Calculated properties

Formula & Case & Theory & Remark & Result \\
\hline
Mo (110), bare & reaction Ru(EtCp)2 → C14H17Ru* + H* (by C-H scission; Ru(EtCp)2 = bis(ethylcyclopentadienyl)ruthenium) at a full inhibitor layer of acetylacetone (enol) (bound by Hacac → C5H7O2* + ½ H2; 3.3 per nm²), 10 Pa gas pressure, 1.54 nm² cell & transition-state theory on r2SCAN+rVV10 & not checked against measurements; assumes that the H is carried off; with estimated vibrations & lg(r$_{net}$ / s⁻¹) per site, competing pathways excluded, T = 150 °C -22.1; lg(r$_{net}$ / s⁻¹) per site, competing pathways excluded, T = 250 °C -18.2; lg(r$_{net}$ / s⁻¹) per site, competing pathways excluded, T = 350 °C -15.5 \\
amorphous In-Ga oxide (In:Ga = 3:1) & O atom (bonded to 2 In and 1 Ga; 1.62 Å from the defect) at interstitial H (charge -1; as a hydroxyl; nearest metals In at 2.4 Å, In at 2.5 Å, In at 2.6 Å, Ga at 2.9 Å and In at 2.9 Å) & r²SCAN & such values missed their lab check; a learned potential made the glass; it may ionize in a larger cell; metals trap two of the electrons, and in HSE06 such forms are almost never as stable as charge +1 & nuclear quadrupole coupling constant C_Q of ¹⁷O 3.90 MHz; electric-field-gradient (EFG) asymmetry η 0.29 \\
methyl-terminated amorphous SiO$_2$ with residual OH (2.8 Si-CH$_3$ and 1.4 OH per nm²), a model of SiOCH & (1,3-cyclohexadiene)(p-cymene)ruthenium adsorbed, 10 Pa gas pressure, 1.45 nm² cell & transition-state theory on optB88-vdW//r2SCAN+rVV10 & not checked against measurements; one patch of a glass that a learned potential made; the slab may have a lower form & log10 θ$_{eq}$ of the intact molecule at 250 °C, neglecting reactions -4.3 \\
amorphous phase of In-Ga-Zn-O with 2:3:1 cation stoichiometry & Zn atom (bonded to 4 O at 1.92 to 2.24 Å), quenched, defect-free, sample ID 2 & r2SCAN with semicore states & such values missed their lab check; a learned potential made the glass & C_Q(⁶⁷Zn) 30.0 MHz \\
gas-phase reaction H2O + SiF(OSiH3)3 → HF + Si(OH)(OSiH3)3 & second reactant: a molecular model of a fluoride; surface modeled: silica & PW6B95-D3(BJ)//ωB97X-D3(BJ) & not checked against measurements & activation enthalpy ΔH‡ at 298 K for the singlet pathway from isolated reactants 101.1 kJ/mol \\
amorphous In-Zn oxide (In:Zn = 1:2) & In atom (bonded to 5 O; 2.62 Å from the defect) at an O vacancy (charge +2; the missing O was bonded to 3 In and 2 Zn; nearest metals Zn at 2.2 Å, In at 2.4 Å, In at 2.4 Å, Zn at 2.4 Å and In at 2.6 Å) & r²SCAN & not checked against measurements; a learned potential made the glass; without the cell's charged background, about 0.2 eV higher per unit of positive charge; with the core hole its sign may differ & In 1s binding energy shift in the initial-state approximation, relative to the In mean in the pristine film 0.54 eV; ΔE$_B$(In 1s, initial state) with respect to the same site in the defect-free cell 0.31 eV \\
W (110), bare & reaction Ru(EtCp)(NC4H4) → C11H12NRu* + H* (by C-H scission; Ru(EtCp)(NC4H4) = (ethylcyclopentadienyl)(pyrrolyl)ruthenium), 10 Pa gas pressure, 1.13 nm² cell & transition-state theory on optB88-vdW//r2SCAN+rVV10 & r2SCAN+rVV10 missed its lab check on sticking probabilities; assumes that the H is carried off; crowded by its periodic images; the adsorbed molecule has a nearly broken bond; with estimated vibrations & lg(r$_{net}$ / s⁻¹) per site, competing pathways excluded, T = 150 °C -1.4; lg(r$_{net}$ / s⁻¹) per site, competing pathways excluded, T = 250 °C 1.4; lg(r$_{net}$ / s⁻¹) per site, competing pathways excluded, T = 350 °C 3.2; lg(r$_{net}$ / s⁻¹) per site, competing pathways excluded, T = 450 °C 4.0 \\
otherwise H-covered Si(001)-(2×1) with SB steps (nonrebonded) & reaction AsH2C(CH3)3(g) → AsHC(CH3)3* + H* (dissociative adsorption) at two neighbouring atoms of a step's edge (bare Si and bare Si), surface cell area 4.73 nm² & HSE06-D3(BJ)//r2SCAN+rVV10 & r2SCAN+rVV10 missed its lab check on barriers; a spin crossing wasn't calculated & energy barrier measured from the adsorbed state 0.12 eV; ΔE‡ measured from the infinitely separated reactants -1.30 eV; E$_a$,rev (from an intermediate) 1.55 eV \\